Calculated properties

According to DFT-r2SCAN, an O atom (bonded to 3 Ga and 1 Zn; 3.22 Å from the defect) at an O vacancy (charge +2; the missing O was bonded to 1 In, 2 Ga and 1 Zn; nearest metals Ga at 1.9 Å, Zn at 2.2 Å, In at 2.3 Å, Ga at 2.4 Å and Ga at 3.5 Å) in a-In–Ga–Zn–O with cation ratio In:Ga:Zn = 1:4:1 (remark: not checked against measurements; a learned potential made the glass; includes a lasting rearrangement of the glass; without the cell's charged background, about 0.2 eV higher per unit of positive charge; with the core hole its sign may differ) has an O 1s BE shift (initial state only) vs. mean O BE of the defect-free film of 0.04 eV and an initial-state contribution to the O 1s binding energy shift, referenced to the same atom with no defect present of 0.19 eV.
At the HSE06 on r2SCAN geometries level, an O vacancy holding one H (charge 0; as H on metal; the missing O was bonded to 4 Ga; nearest metals Ga at 1.7 Å, Ga at 2.2 Å, Ga at 2.2 Å, Ga at 2.3 Å and Ga at 3.4 Å) in Ga2O3 in the amorphous state (remark: not checked against measurements; a learned potential made the glass; this form is never the stable one in HSE06) shows a standard deviation of the full EPR spectrum due to In, Ga and H hyperfine splittings of 200.6 mT, a standard deviation σ of the entire In, Ga and H hyperfine pattern in ESR after removing the nucleus with the largest contribution of 9.0 mT and a spin participation ratio (as a fraction of a cell of about 180 atoms) of 0.019.
At the DFT-HSE06 level, the (Si_In–v_P) defect complex in cubic InP in F-43m (in its lowest form at each charge) (remark: a charge isn't stable at this strain) shows an ε(+1/0) − E_VBM at ΔV/V = +1.5% (hydrostatic) of 0.781 eV and a defect level (+1/0) above Ev with +2% biaxial strain in the (001) plane, in the energetically preferred orientation of 0.641 eV.
At the DFT-HSE06 level, a Si atom (bonded to 3 O at 1.61 to 1.64 Å and 1 Si at 2.44 Å; 1.4 Å from the defect's centre; 4.3 Å into the amorphous SiO2 from the interface) at an O vacancy (charge 0; 4.8 Å into the amorphous SiO2 from the interface) in a stack of amorphous SiO2 capped with amorphous Al2O3 (remark: one small model of the interface) shows a ground-state IAO charge of Si of 1.38 e.
At the r2SCAN+rVV10 level, a 5-atom Fe cluster on Pt(111) (unreacted with the surface) (remark: this method missed its lab check; includes a change of the slab's own moment) shows a relative energy of the upright or heaped isomer with respect to the flat-lying isomer of 0.87 eV.
According to G0W0@ωB97X-D3(BJ)//ωB97X-D3(BJ), gaseous Al(MeCp) (name: (methylcyclopentadienyl)aluminium) (remark: not checked against measurements) has a binding energy of occupied level 14 counted down from the HOMO, degenerate levels counted once of 22.6 eV, a binding energy of occupied level 15 counted down from the HOMO, degenerate levels counted once of 24.1 eV and a binding energy of occupied level 16 counted down from the HOMO, degenerate levels counted once of 27.3 eV.
According to r2SCAN ΔSCF on r2SCAN+rVV10 geometries, a C atom (in C2H5; bonded to 3 H and C) of the adsorbed product of the step ZnEt2 → ZnEt* + Et* on bare, unpassivated (100) TiN (coverage 0.86 per nm²) (remark: its lab check passed, but had no case like this; the product may have lower forms) has a C 1s binding energy (referenced to the Fermi level, calibrated to one measured line) of 284.99 eV.
At the harmonic transition-state theory on optB88-vdW//rev-vdW-DF2 level, the reaction Ru(PhEt)(chd)* + O* → Ru(chd)* + cyclo[C(CH2CH3)(O)CHCHCHCHCH]* on Ru(0001) precovered with 5.0 O per nm² (1.59 nm² cell, PhEt: ethylbenzene, chd: 1,3-cyclohexadiene) (remark: the same calculation in rev-vdW-DF2 missed its lab check on clean surfaces' barriers; only an estimate, as no saddle converged; may be too fast, as any rise to the separated fragments isn't counted) shows a log10 of the forward rate constant in s⁻¹ at 200 °C, per site at unit coverages of -8.6, a log10 of the forward rate constant in s⁻¹ at 300 °C, per site at unit coverages of -4.7 and a log10 of the forward rate constant in s⁻¹ at 400 °C, per site at unit coverages of -1.9.
At the DFT-r2SCAN level, a Zn atom (bonded to 4 O; 3.26 Å from the defect) at an O vacancy holding two H (charge 0; as two H on metals; the missing O was bonded to 1 Ga and 3 Zn; nearest metals Ga at 1.8 Å, Zn at 2.1 Å, Zn at 2.2 Å, Zn at 3.1 Å and Zn at 3.2 Å) in amorphous Ga-Zn oxide (Ga:Zn = 1:2) (remark: not checked against measurements; a learned potential made the glass; includes a lasting rearrangement of the glass; with the core hole its sign may differ) shows a Zn 1s BE shift (initial state only) vs. mean Zn BE of the defect-free film of 0.15 eV and an initial-state contribution to the Zn 1s binding energy shift, referenced to the same atom with no defect present of -0.13 eV.
According to PBEsol on r2SCAN geometries, vacancy-mediated migration of La in hexagonal HfB2 in P6/mmm (on Hf's site, paired with a vacancy of Hf) (remark: the same calculation in r2SCAN missed its lab check; may not be converged with the cell's size) has an extrinsic diffusion activation energy (fixed vacancy concentration) of 6.45 eV.
According to r2SCAN+rVV10//rev-vdW-DF2, Cu(P(CH3)3)(acac) adsorbed on Al-terminated θ-CuAl2(001) precovered with 5.5 C2H5 per nm² (1.83 nm² cell, acac: acetylacetonate) (remark: the same calculation in rev-vdW-DF2 missed its lab check on clean surfaces; the surface itself rearranges; an adsorbed state may be short-lived; it may split as it lands; a bond is so stretched that an adsorbate may be little more than its pieces; the clean surface was searched harder than the layer; it binds differently on the clean surface) has a change in adsorption energy relative to the clean surface (positive = weaker binding) of 3.16 eV.
According to RPBE//rev-vdW-DF2, N2H4* → NH2NH* + H* on Mo(110) already carrying 6.2 × 10¹⁴ I adatoms/cm² (1.12 nm² cell) (remark: any barrier to entering the layer is left out) has an ETS relative to the gas-phase reactant of 0.86 eV.
At the r2SCAN with HSE06 band edges level, Sc on Ge's site in α-quartz GeO2 in P3121 (with the pure elements as reservoirs) (remark: not checked against measurements) shows a formation energy (EF = Eg/2) of -2.56 eV and a thermodynamically stable charge state at EF = E_VBM + Eg/2 of -1 e.
According to HSE06 on r2SCAN geometries, an O atom (bonded to 3 In and 1 Zn at 2.10 to 2.43 Å) in a-In–Ga–Zn–O with cation ratio In:Ga:Zn = 2:1:3 (defect-free, quenched sample 7) (remark: such values missed their lab check; a learned potential made the glass; the sign means little, as η is near 1) has a C_Q(¹⁷O) of 3.45 MHz.
According to DFT-HSE06, the (C_Si–P_Si) defect complex in 4H-SiC (4H polytype, charge 0, spin 1/2, on the quasi-cubic site of Si and the quasi-cubic site of Si, about C1 symmetry, nucleus: C with 3 C at 1.56 to 1.57 Å, part of the defect and with the most spin) (remark: this charge is never the stable one) has an isotropic ¹³C hyperfine coupling constant of 127 MHz, an anisotropic ¹³C HFC A_aniso (A∥ = A_iso + 2A_aniso) of 59.9 MHz, a spin density integrated over the atom's Voronoi cell of 0.563 electrons, an atomic s spin population ρs (PAW sphere) of 0.029 electrons and a p-projected spin magnetization within the atom's PAW sphere of 0.327 electrons.
At the DFT-r2SCAN level, the (C_N–Mg_Al) defect complex in w-AlN (in its lowest form at each charge) (remark: not checked against measurements) shows a minimum eigenvalue of the elastic dipole tensor P(q = -1), electron chemical potential at the VBM (positive for a defect that expands the host) of 0.1 eV, an elastic dipole tensor, middle principal component, q = -1, EF at VBM, positive if the defect expands the lattice of 17.9 eV and a P_max(q = -1, EF = E_VBM), largest eigenvalue of the elastic dipole tensor (positive = expansion) of 17.9 eV.